First-principles data

Formula & Space group & Case & Method & Remark & Result \\
\hline
low-cristobalite SiO₂(101) (single-silanol coverage: 4.9 nm⁻²) & - & band of the antisymmetric B-Cl stretch of Cl bonded to B (mixed with the skeletal bend at B bonded to two Cl and O; one mode per cell) at the reacting site after the step O-H* + BCl3 → O-BCl2* + HCl, 1.6 nm² surface cell & rev-vdW-DF2 & the product may have lower forms & ⟨d⟩ of the stretching bonds 1.764 angstrom \\
amorphous InGaZnO₄ with a surface OH density of 6.9 nm⁻² & - & reaction O-H* + In(NMe2)3 → O-In(NMe2)2* + HNMe2 (first ligand exchange), cell area 1.16 nm² & r²SCAN+rVV10 & one patch of a glass that a learned potential made; so low a frequency is only rough & lower bound on the magnitude of the unstable-mode frequency at the transition state 110 1/cm \\
4H-SiC & P63mc & Cl on C's site next to Ti on Si's site, 4H polytype, charge 0, spin 1/2, on the quasi-cubic site of C and the quasi-cubic site of Si, about Cs symmetry, nucleus: Ti with 4 C at 1.96 to 2.39 Å, 1 Cl at 2.41 Å and 1 Si at 2.64 Å, part of the defect and with the most spin & DD-PBE0 on HSE06 geometries & the ground state is unsure & ∫(ρ↑ − ρ↓) dV over the atom's Voronoi cell 0.718 electrons \\
Hf(NEtMe)4 adsorbed on hydroxylated bixbyite In2O3(111), with 3.4 bridging OH per nm² & - & coverage 0.56 per nm², intact & r²SCAN+rVV10 & at best metastable, as a reacted form is lower in r2SCAN+rVV10; a bond of the surface opens & slab deformation energy 0.89 eV; E(adsorbate in adsorbed geometry) − E(relaxed free adsorbate) 1.59 eV; adsorbate-surface interaction energy E_int at the adsorbed geometry -4.37 eV; adsorption energy contribution from nonlocal vdW correlation -1.02 eV \\
TiAl3 & I4/mmm & Br migration by the interstitial mechanism, at rest Br takes a site of Al and pushes that atom out & r²SCAN+rVV10 on rescaled r²SCAN geometries & not checked against measurements & diffusion barrier in the (001) plane without zero-point correction 1.14 eV; ZPE-corrected (001) in-plane migration barrier (ZPE from r2SCAN) 1.15 eV \\
monoclinic HfO₂(001) bearing 7.6 bridging OH per nm² (hydroxylated) & - & reaction O-H* + O-Mg(C5H5)* → (O)2Mg* + CpH (later ligand exchange; following O-H* + MgCp2 → O-Mg(C5H5)* + CpH; the grafted Mg is bonded to two O and one OH of the surface), cell area 1.06 nm² & r²SCAN+rVV10 & this method missed its lab check on barriers & activation energy E_a 1.38 eV; reverse activation energy relative to the adsorbed products 0.21 eV \\
Ir atom inserted into amorphous ZrSiO₄ & - & averaged over cells with only the lowest-energy site of each counted & HSE06 on r²SCAN geometries & not checked against measurements; a learned potential made the glass & E(3+/2+) - E_VBM 2.11 eV; E(2+/1+) - E_VBM 2.42 eV; E(1+/0) - E_VBM 3.84 eV; E(0/1−) - E_VBM 3.86 eV \\
parallel CdI₂-type ZnBr₂-on-ZrSe₂ bilayer, AbC BcA stacked & - & stacking listed bottom to top, anions in uppercase, layers strained to a common in-plane lattice constant & r²SCAN+rVV10 & not checked against measurements & calculated VBM–CBM gap 0.73 eV \\
Al(CH₃)₂Cl adsorbate on Al/Cu-terminated θ-phase CuAl₂(101) & - & - & detailed balance with unit sticking on rev-vdW-DF2 & this method missed its lab check on binding energies & log10(k_des/s⁻¹) at 200 °C 4.3; log10(k_des/s⁻¹) at 300 °C 6.4; log10(k_des/s⁻¹) at 400 °C 7.9 \\
gas-phase ligand exchange Ru(MeCp)2 + Al(CH3)3 → Ru(MeCp)(CH3) + Al(MeCp)(CH3)2 & - & - & PW6B95-D3(BJ)//ωB97X-D3(BJ) & not checked against measurements & 298 K reaction enthalpy 294.0 kJ/mol \\
amorphous multicomponent oxide with In, Ga and Zn cations in a mole ratio of 10:1:1 & - & O atom (bonded to 3 In and 1 Zn; 2.86 Å from the defect) at an O vacancy (charge +2; the missing O was bonded to 4 In; nearest metals In at 2.1 Å, In at 2.4 Å, In at 2.4 Å, In at 2.7 Å and In at 3.6 Å) & r²SCAN & such values missed their lab check; a learned potential made the glass & ¹⁷O QCC (C_Q) 2.75 MHz; electric field gradient asymmetry parameter 0.49 \\
zircon-type ZrSiO₄ & - & complex of lanthanum incorporated on the zirconium sublattice and nitrogen incorporated on the oxygen sublattice, charge +1, spin 1/2, about C1 symmetry, nucleus: O with 1 Si at 1.61 Å, 1 Zr at 2.17 Å and 1 La at 2.29 Å, 4.84 Å from the atom with the most spin & HSE & a lower, rearranged state exists & ¹⁷O HFC principal value A_ii (lowest in magnitude) -2.91 MHz; ¹⁷O principal hyperfine coupling constant (middle by magnitude) -2.94 MHz; ¹⁷O principal hyperfine coupling constant (largest in magnitude) -5.94 MHz; core-polarization contribution to the ¹⁷O isotropic hyperfine coupling constant 0.74 MHz \\
the aqueous cleavage of the Si-O bond of Si(CH3)2(OH)-OSi(OH)3 (a cluster model of a low-k organosilicate) by HO2⁻ (keeping its O-O bond) & - & 3 further explicit waters, etchant at 1 mol/L, associative path & ωB97M-V/C-PCM//B3LYP-D4 & this method missed its lab check & ΔG‡(25 °C, largest rise from reactants or any earlier minimum) 67.8 kJ/mol; lg(k/s⁻¹) per bond from Eyring theory at 25 °C and c(etchant) = 1 mol/L 0.9 \\
tetragonal rutile tin dioxide & - & beryllium incorporated on the tin sublattice, off-centre Be configuration, q = -2, n_def = 1 × 10^20 cm^-3, phonon–electron scattering omitted & PBEsol (partly with r²SCAN force constants) + T-matrix and Boltzmann transport & the same calculation in r2SCAN missed its lab check on dopants that give free carriers; the defect's scattering is probably a little low & mean phonon-defect scattering rate at 1.5 THz (force-constant perturbation only) 110 ns⁻¹; mean phonon-defect scattering rate at 2 THz (force-constant perturbation only) 53 ns⁻¹; mean phonon-defect scattering rate at 3 THz (force-constant perturbation only) 96 ns⁻¹; mean phonon-defect scattering rate at 4 THz (force-constant perturbation only) 99 ns⁻¹; mean phonon-defect scattering rate at 6 THz (force-constant perturbation only) 120 ns⁻¹; mean phonon-defect scattering rate at 8 THz (force-constant perturbation only) 120 ns⁻¹ \\
Al8SbAs7 & F-43m & I on As's site, an ordered alloy, on the 4b site with 4 Al neighbours at a mean 2.48 Å & HSE & a further charge may be stable & max. stable charge state q 2 e; lowest stable charge state 0.00 e \\
cubic yttrium oxide & Ia-3 & complex of hafnium incorporated on the yttrium sublattice and nitrogen incorporated on the oxygen sublattice, charge -1, spin 1/2, on the Y site with 6 O at a mean 2.28 Å, about C1 symmetry, nucleus: Y with 6 O at 2.28 to 2.36 Å, with the most spin & DD-PBE0 on HSE06 geometries & hardly checked against measurements for such a metal; the orbital term is left out, and may be large; the isotropic part lacks core polarization & isotropic HFCC of ⁸⁹Y -46.1 MHz; ⁸⁹Y uniaxial hyperfine constant (A∥ − a_iso)/2 -2.17 MHz \\
beta-gallium oxide & - & palladium incorporated on the gallium sublattice, charge -1, spin 1, on the Ga site with 6 O at a mean 2.00 Å, about Cs symmetry, nucleus: Ga with 6 O at 1.89 to 2.09 Å, 3.06 Å from the atom with the most spin, mean of 2 alike & HSE & the isotropic part lacks core polarization & ⁶⁹Ga isotropic hyperfine coupling -11.2 MHz; ⁶⁹Ga anisotropic hyperfine parameter b (A∥ = a + 2b) -0.33 MHz \\
hydroxylated hexagonal La₂O₃(0001) (10.0 OH/nm²) & - & surface O atom (bonded to H and 2 La; accepting an H bond from O; level with the adsorbate-free surface's top heavy atom) beside the adsorbed product of the step O-H* + O-AlEt2* → (O)2AlEt* + C2H6 (earlier: AlEt3 monomer binds at O-H and loses Et as C2H6), adsorbed at a surface density of 0.83 × 10¹⁴ per cm² & PBEsol ΔSCF on r²SCAN+rVV10 geometries & its lab check passed, but had no case like this; one of several forms of this termination; the surface is metastable, as it has a lower form; the product may have lower forms; a little less sure, as it converged slowly & E_B(O 1s) (adsorbate-free surface E_vac = 0, calibrated to one experimental line) 534.32 eV \\
H₃O⁺-assisted cleavage of the Ga–N bond by HF in water for the Ga(OH)₂(H₂O)-NHGa(OH)₂(H₂O) cluster model of GaN & - & route starting with metal binding of the new group, in 1 M pre-associated etchant with 3 extra explicit solvent waters & ωB97M-V/SMD//B3LYP-D4 & this method missed its lab check; no saddle was found, so a constrained structure stands in for it; includes the metal's uptake of water; the metal may hold too few waters; forms with a further bridge, which can be much lower, were left out & electronic energy of the second saddle point (Ga-N breaking) relative to the separated-reactant asymptote -76.9 kJ/mol \\
gaseous Ni(CO)3(PMe3) & - & name: tricarbonyl(trimethylphosphine)nickel & binary-encounter-Bethe (BEB) theory on G0W0 levels//ωB97X-D3(BJ) & not checked against measurements & maximum total electron-impact ionization cross section 26.0 Å²; electron energy at which the ionization cross section peaks 87 eV \\
β-Si₃N₄(0001) surface with 6.0 NH₂/nm² and 6.0 NH/nm² & - & reaction N-SiH2(NHtBu)* + NH2 → N-SiH(NHtBu)* + NH3 (hydrogen abstraction by a radical; following N-H* + SiH2(NHtBu)2 → N-SiH2(NHtBu)* + tBuNH2; the grafted Si is bonded to one NH of the surface), cell area 1.50 nm² & HSE06-D3(BJ)//r²SCAN+rVV10 & not checked against measurements; no other adsorption site was searched & ΔE_ads of the pre-reaction complex (negative when bound) -0.26 eV \\
interstitial Si near the interface of Si4O5N2 on Si(001) & - & a-Si₄O₅N₂, 0.3 Å from interface 1, bonding 1 N + 3 Si (charge +2) / 1 O + 2 Si (charge -2) & r²SCAN & one site in one model; includes a wider rearrangement of the stack; the defect moves or rebonds away from this site; not converged with the cell's size; a charge may be bound only by the small cell; the same calculation in HSE06 missed its lab check & effective U for charge state 0 3.59 eV \\
reaction Rh(cod)(Cp)* → Rh(cyclo[CH2CH2CHCHCH2CHCHCH])(Cp)* + H* on Rh(211) precovered with 7.9 NH per nm² & - & 1.78 nm² cell, cod: 1,5-cyclooctadiene & rev-vdW-DF2 & this method missed its lab check on clean surfaces' barriers; it binds differently on the clean surface & transition-state energy relative to that on the clean surface, both referenced to the gas phase 2.96 eV \\
Hf₀.₅Zr₀.₅O₂ (Pca2₁) & - & (011)-oriented film at -3% epitaxial strain, biaxial, one Hf₁₆Zr₁₆O₆₄ special quasirandom structure, uniform switching in which polar layers become spacers and vice versa & r²SCAN+rVV10 & - & transition-state volume per cation 32.64 Å3; calculated VBM–CBM gap (at the transition state) 4.67 eV \\
short-circuited Ru(0001)/wurtzite AlN(0001)/Ru(0001) capacitor & - & 8 cation planes thick, hcp Ru strained to fit the film, abrupt single-domain model, with 1/3 H added for each outermost cation at its top interface, polarized toward the top interface, planes counted from the interface that the polarization points away from & r²SCAN+rVV10 & not checked against measurements & out-of-plane polar cation–anion displacement in cation layer 1 0.57 angstrom; out-of-plane polar cation–anion displacement in cation layer 2 0.59 angstrom; out-of-plane polar cation–anion displacement in cation layer 3 0.59 angstrom; out-of-plane polar cation–anion displacement in cation layer 4 0.59 angstrom; out-of-plane polar cation–anion displacement in cation layer 5 0.59 angstrom; out-of-plane polar cation–anion displacement in cation layer 6 0.59 angstrom \\
tetragonal (P42/nmc) Hf₀.₅Zr₀.₅O₂:Al,H with Al at a cation-site fraction of 6.25% and H at an anion-site fraction of 3.12% & - & σ = 0, single SQS configuration, Hf₁₅Zr₁₅Al₂O₆₂H₂ & r²SCAN+rVV10 & the tetragonal cell is distorted, and is tetragonal only on average; the cell is held, and may deform if free & mean Born charge of aluminum 3.25 e; mean Born charge of hafnium 5.19 e; mean Born charge of zirconium 5.28 e; mean Born charge of oxygen -2.61 e; mean Born charge of hydrogen -0.98 e \\
Si2N2O & Cmc21 & vanadium (V, which isn't a vacancy) on Si's site, charge -1, spin 1, about C1 symmetry, nucleus: Si with 1 O at 1.64 Å and 3 N at 1.67 to 1.74 Å, 3.2 Å from the atom with the most spin & HSE & - & ∫(ρ↑ − ρ↓) dV over the atom's Voronoi cell 0.008 electrons; PAW-sphere s spin population of the atom 0.002 electrons; p-projected spin magnetization within the atom's PAW sphere 0.004 electrons; integrated d spin density inside the atomic PAW sphere 0.002 electrons \\
one H2 molecule on free-standing graphene with a 16-atom hole (four rings, fused as in pyrene) whose 10 rim atoms are replaced by O & - & - & RPBE-D3(0) on r²SCAN+rVV10 geometries & r2SCAN+rVV10 missed its lab check on the few such cases measured; partly strain, at r2SCAN+rVV10's lattice constant & activation energy for permeation from the physisorbed state 0.012 eV \\
SnS-type SnGeTe₂ monolayer, GeTe side up and SnTe side down & - & structural relaxation initialized in a polar state & HSE06 on r²SCAN+rVV10 geometries & not checked against measurements & in-plane P_2D 327 pC/m; step in the planar-averaged electrostatic potential, upper vacuum minus lower -0.320 V; metal-ion effective charge averaged over its polar off-centering 5.8 e \\
GaAlSb₂ & P-4m2 & rhodium incorporated on the aluminum sublattice, ordered alloy, under the most favorable growth conditions for the defect, Δμ_Rh = -1.83 eV and Δμ_Al = -0.48 eV relative to the elemental phases & r²SCAN+rVV10 with HSE06 band edges & not checked against measurements & formation energy at the VBM for charge state -1 3.75 eV; formation energy at the VBM for charge state -2 4.83 eV \\
amorphous multicomponent oxide with In, Ga and Zn cations in a mole ratio of 2:1:3 & - & In atom (bonded to 5 O; 3.78 Å from the defect) at interstitial H (charge -1; as H on metal; nearest metals Ga at 1.6 Å, In at 2.1 Å, In at 2.9 Å, Zn at 3.4 Å and Ga at 3.7 Å) & r²SCAN & such values missed their lab check, which had only other elements; a learned potential made the glass; usually not the lowest form at this charge; includes a lasting rearrangement of the glass & nuclear quadrupole interaction constant C_Q(¹¹⁵In) 82 MHz; electric field gradient asymmetry parameter 0.78 \\
a shorted capacitor of wurtzite AlN (0001) on Pt(111) and under Ti-ended TiN(111) & - & 8 cation planes thick, fcc Pt and rock-salt TiN strained to fit the film, abrupt single-domain model, at the bottom electrode & PBEsol on r²SCAN+rVV10 geometries & the same calculation in r2SCAN+rVV10 missed its lab check; an electrode reconstructed; includes any change in the interface's bonding & ferroelectric modulation of the electron barrier height (polarisation away from minus towards the electrode) -0.03 eV \\